Computed values

## HfN<sub>4</sub>Ru<sub>3</sub> (space group No. 221)
LDA results
remark: doubtful: it includes the strain energy of another functional's geometry
formation enthalpy: -0.18 eV per atom

## BiClHg<sub>3</sub>I<sub>2</sub> (space group No. 6)
PET-MAD-S 1.6 (machine-learned potential) results
formation enthalpy: -0.39 eV per atom

## Ba<sub>3</sub>NPt (space group No. 221)
PET-OMAD-S (machine-learned potential) results
formation enthalpy: -0.32 eV per atom

## Hg<sub>2</sub>SSeTeZn (space group No. 4)
PBEsol results
formation enthalpy: -0.32 eV per atom